## Mg$_{8}$NiGa$_{2}$ (C2/m)
r²SCAN results
ρλ product along the least favorable axis: 18.7 ×10⁻¹⁶ Ω m²

## ScPd$_{7}$Au$_{4}$ (P$\bar{1}$)
r²SCAN results
ρλ product along the least favorable axis: 22.3 ×10⁻¹⁶ Ω m²

## Ag$_{6}$CoF$_{12}$ (P$\bar{1}$)
r²SCAN+U results
ρλ product along the least favorable axis: 170 ×10⁻¹⁶ Ω m²
current spin polarisation P: 100 %

## Ba$_{4}$RhPd (P2$_{1}$/c)
r²SCAN results
ρλ product along the least favorable axis: 58.1 ×10⁻¹⁶ Ω m²
current spin polarisation P: -14 %

## Sr$_{2}$LaPd$_{4}$Sn$_{3}$ (P$\bar{4}$m2)
r²SCAN results
ρλ product along the least favorable axis: 73.7 ×10⁻¹⁶ Ω m²

## MgPdPt (P6$_{3}$/mmc)
r²SCAN results
ρλ product along the least favorable axis: 18.1 ×10⁻¹⁶ Ω m²

## B₂Rh₅Y₂Zn (P4/mbm)
r²SCAN results
ρλ product along the least favorable axis: 22.8 ×10⁻¹⁶ Ω m²

## CoInSn$_{4}$ (C2/c)
r²SCAN results
ρλ product along the least favorable axis: 23.0 ×10⁻¹⁶ Ω m²
current spin polarisation P: 31 %

## Hf$_{3}$Ni$_{7}$As$_{4}$ (C2/m)
r²SCAN results
ρλ product along the least favorable axis: 34.5 ×10⁻¹⁶ Ω m²

## PdCu$_{6}$Zn$_{2}$ (Immm)
r²SCAN results
ρλ product along the least favorable axis: 9.25 ×10⁻¹⁶ Ω m²

## Sc2CH2 (P-3m1)
r²SCAN results
ρλ product along the least favorable axis: 64.9 ×10⁻¹⁶ Ω m²

## SrPd$_{2}$Ag$_{10}$ (Fmmm)
r²SCAN results
ρλ product along the least favorable axis: 16.1 ×10⁻¹⁶ Ω m²

## ScNi5Al7 (Imm2)
r²SCAN results
ρλ product along the least favorable axis: 33.5 ×10⁻¹⁶ Ω m²

## YCuGa2 (Cmmm)
r²SCAN results
ρλ product along the least favorable axis: 15.6 ×10⁻¹⁶ Ω m²

## Sc$_{4}$TiAu$_{5}$ (P4/mmm)
r²SCAN results
ρλ product along the least favorable axis: 12.2 ×10⁻¹⁶ Ω m²
current spin polarisation P: -20 %

## CaLa$_{2}$Zn$_{4}$Si$_{4}$ (Immm)
r²SCAN results
ρλ product along the least favorable axis: 56.3 ×10⁻¹⁶ Ω m²

## Ba$_{5}$YSe$_{6}$ (C2/m)
r²SCAN+rVV10 results
ρλ product along the least favorable axis: 61.0 ×10⁻¹⁶ Ω m²

## YRuP (Pnma)
r²SCAN results
ρλ product along the least favorable axis: 42.0 ×10⁻¹⁶ Ω m²

## BaAg5In (I-4m2)
r²SCAN results
ρλ product along the least favorable axis: 21.7 ×10⁻¹⁶ Ω m²

## LiCaGe$_{2}$ (Pnma)
r²SCAN results
ρλ product along the least favorable axis: 49.6 ×10⁻¹⁶ Ω m²

## MgCu$_{2}$Au (Pmmn)
r²SCAN results
ρλ product along the least favorable axis: 11.5 ×10⁻¹⁶ Ω m²

## La$_{4}$IrSb (P2$_{1}$/m)
r²SCAN results
ρλ product along the least favorable axis: 57.2 ×10⁻¹⁶ Ω m²

## TaV$_{5}$W$_{6}$ (Immm)
r²SCAN results
ρλ product along the least favorable axis: 7.30 ×10⁻¹⁶ Ω m²

## Ta$_{3}$VFe$_{2}$ (P4/mmm)
r²SCAN results
ρλ product along the least favorable axis: 53.2 ×10⁻¹⁶ Ω m²

## SrAuAl$_{2}$ (Cmcm)
r²SCAN results
ρλ product along the least favorable axis: 22.6 ×10⁻¹⁶ Ω m²

## Ti4Nb2Ge3N3 (C2/c)
r²SCAN results
ρλ product along the least favorable axis: 27.6 ×10⁻¹⁶ Ω m²

## Ca$_{2}$Ir$_{3}$PtGe$_{4}$ (P$\bar{4}$m2)
r²SCAN results
ρλ product along the least favorable axis: 33.9 ×10⁻¹⁶ Ω m²

## Sc8P3OS4 (R-3m)
r²SCAN results
ρλ product along the least favorable axis: 23.0 ×10⁻¹⁶ Ω m²

## YPt$_{2}$Al$_{9}$ (I4$_{1}$/amd)
r²SCAN results
ρλ product along the least favorable axis: 25.8 ×10⁻¹⁶ Ω m²

## YZnGa$_{2}$ (Cmcm)
r²SCAN results
ρλ product along the least favorable axis: 18.9 ×10⁻¹⁶ Ω m²

## Ga$_{5}$Al (I4/mcm)
r²SCAN results
ρλ product along the least favorable axis: 9.85 ×10⁻¹⁶ Ω m²

## MgNi$_{2}$IrC (P4/mmm)
r²SCAN results
ρλ product along the least favorable axis: 22.7 ×10⁻¹⁶ Ω m²